DFT results

formula & symmetry & method & remark & result \\
\hline
Ge5 Te6 & R$\bar{3}$m, No. 166 & r2SCAN+rVV10 & - & a-axis length 4.078 Å; cell length c 61.78 Å; calculated density 6.318 g/cc; mean NN distance 2.836 Å; shortest Te–neighbor distance in the first coordination shell 2.781 Å; largest Te–ligand distance in the first coordination shell 3.162 Å \\
ClF & P21/c & r2SCAN+D3(BJ) & doubtful & a-axis length 6.157 Å \\